Relaxed structures from a DFT study of the reaction Co(iPr-amd)2* → Co(CH3CH(CH3)NC(CH3)NC(CH3)CH3)(iPr-amd)* + H* on Co/Si-terminated CoSi(100) precovered with 3.8 I per nm²

They can include metastable forms and reference structures, such as a clean host or a free molecule. Learned potentials proposed many of the starting structures, and made any amorphous part.

A slab (Co64I6Si64), relaxed in rev-vdW-DF2 with the first 64 atoms held:
134
Lattice="12.4992 0 0 0 12.4992 0 0 0 30" pbc="T T F"
Co 0 2.219 6
Co 6.25 2.219 6
Co 3.125 5.344 6
Co 9.374 5.344 6
Co 0 8.469 6
Co 6.25 8.469 6
Co 3.125 11.594 6
Co 9.374 11.594 6
Si 0.983 0 6.055
Si 7.232 0 6.055
Si 4.107 3.125 6.055
Si 10.357 3.125 6.055
Si 0.983 6.25 6.055
Si 7.232 6.25 6.055
Si 4.107 9.374 6.055
Si 10.357 9.374 6.055
Si 4.687 0.58 6.874
Si 10.937 0.58 6.874
Co 2.468 1.562 6.929
Co 8.718 1.562 6.929
Si 1.562 3.704 6.874
Si 7.812 3.704 6.874
Co 5.593 4.687 6.929
Co 11.842 4.687 6.929
Si 4.687 6.829 6.874
Si 10.937 6.829 6.874
Co 2.468 7.812 6.929
Co 8.718 7.812 6.929
Si 1.562 9.954 6.874
Si 7.812 9.954 6.874
Co 5.593 10.937 6.929
Co 11.842 10.937 6.929
Co 4.687 2.468 8.21
Co 10.937 2.468 8.21
Co 1.562 5.593 8.21
Co 7.812 5.593 8.21
Co 4.687 8.718 8.21
Co 10.937 8.718 8.21
Co 1.562 11.842 8.21
Co 7.812 11.842 8.21
Si 0.58 1.562 8.264
Si 6.829 1.562 8.264
Si 3.704 4.687 8.264
Si 9.954 4.687 8.264
Si 0.58 7.812 8.264
Si 6.829 7.812 8.264
Si 3.704 10.937 8.264
Si 9.954 10.937 8.264
Co 5.344 0 9.139
Co 11.594 0 9.139
Si 3.125 0.983 9.084
Si 9.374 0.983 9.084
Co 2.219 3.125 9.139
Co 8.469 3.125 9.139
Si 0 4.107 9.084
Si 6.25 4.107 9.084
Co 5.344 6.25 9.139
Co 11.594 6.25 9.139
Si 3.125 7.232 9.084
Si 9.374 7.232 9.084
Co 2.219 9.374 9.139
Co 8.469 9.374 9.139
Si 0 10.357 9.084
Si 6.25 10.357 9.084
Co 0.016 2.22 10.417
Co 6.265 2.214 10.414
Co 3.141 5.342 10.431
Co 9.389 5.348 10.422
Co 0.016 8.468 10.425
Co 6.265 8.464 10.413
Co 3.141 11.591 10.423
Co 9.391 11.598 10.42
Si 7.239 -0.001 10.48
Si 4.107 3.117 10.492
Si 10.362 3.121 10.483
Si 0.991 6.243 10.486
Si 7.239 6.246 10.491
Si 4.107 9.365 10.491
Si 10.365 9.371 10.478
Si 0.988 12.49 10.484
Si 4.698 0.553 11.298
Si 10.951 0.56 11.319
Co 2.482 1.531 11.335
Co 8.731 1.548 11.331
Si 1.583 3.68 11.332
Si 7.825 3.696 11.323
Co 5.615 4.654 11.305
Co 11.854 4.675 11.324
Si 4.699 6.807 11.305
Si 10.943 6.807 11.332
Co 2.493 7.779 11.341
Co 8.727 7.803 11.322
Si 1.583 9.926 11.327
Si 7.817 9.935 11.319
Co 5.602 10.899 11.301
Co 11.86 10.909 11.331
Co 4.729 2.464 12.592
Co 10.965 2.489 12.59
Co 1.604 5.612 12.602
Co 7.867 5.641 12.62
Co 4.744 8.728 12.6
Co 10.973 8.729 12.585
Co 1.589 11.852 12.589
Co 7.849 11.857 12.577
Si 0.562 1.511 12.784
Si 6.843 1.531 12.806
Si 3.71 4.642 12.845
Si 9.957 4.645 12.801
Si 0.573 7.761 12.796
Si 6.848 7.789 12.815
Si 3.696 10.9 12.85
Si 9.957 10.893 12.79
Co 5.336 6.18 13.408
Co 5.341 12.419 13.403
Si 3.234 0.891 13.524
Si 9.477 0.917 13.532
Co 2.197 3.012 13.484
Co 8.441 3.055 13.478
Si 0.101 4.039 13.475
Si 6.341 4.068 13.451
Co 11.604 6.117 13.503
Si 3.244 7.158 13.544
Si 9.476 7.194 13.546
Co 2.208 9.265 13.472
Co 8.484 9.269 13.484
Si 0.107 10.284 13.541
Si 6.336 10.316 13.499
Co 11.575 12.402 13.461
I 2.526 2.039 15.887
I 8.711 2.025 15.87
I 10.794 6.473 15.897
I 2.513 8.346 15.889
I 7.611 9.713 15.858
I 11.814 11.431 15.86
